{"formula": "RbAlF₄", "sg": "P4/mbm, no. 127", "xc": "DFT (r2SCAN)", "clamped-ion permittivity ε∞ computed with the r2SCAN functional": 2.03}
{"formula": "RbPuO4", "sg": "Pmmm", "xc": "DFT (r2SCAN)", "average volume per atom [Å^3/atom]": 18.4}
{"formula": "FeIClF", "sg": "P4₂mc, no. 105", "xc": "r2SCAN+rVV10", "average volume per atom [Å^3/atom]": 22.9}
{"formula": "MnB₂O₄", "sg": "I4̄, no. 82", "xc": "DFT (r2SCAN)", "calculated smallest direct gap [eV]": 3.70}
{"formula": "Rb4Fe10O17", "sg": "P-1", "xc": "DFT (r2SCAN)", "average volume per atom [Å^3/atom]": 14.0}
{"formula": "Co8P", "sg": "Cmmm", "xc": "DFT (r2SCAN)", "calculated VBM–CBM gap [eV]": 0.00}
{"formula": "CsCo₄GaSe₆", "sg": "F222, no. 22", "xc": "DFT (r2SCAN)", "magnetization M [μB/atom]": 0.00}
{"formula": "TiCuIn", "sg": "F4̄3m, no. 216", "xc": "DFT (PBE)", "formation energy per atom [eV per atom]": -0.05}
{"formula": "LuRu₂B₂", "sg": "I4/mmm, no. 139", "xc": "DFT (r2SCAN)", "average volume per atom [Å^3/atom]": 14.2}
{"formula": "CsCaMgCl5", "sg": "C2/c", "xc": "r2SCAN+rVV10", "average volume per atom [Å^3/atom]": 31.6}
{"formula": "U2OsC2", "sg": "I4/mmm", "xc": "DFT (r2SCAN)", "bulk modulus B0 [GPa]": 193}
{"formula": "TlMn₃O₆", "sg": "Cm, no. 8", "xc": "r2SCAN+rVV10", "magnetization M [μB/atom]": 0.00}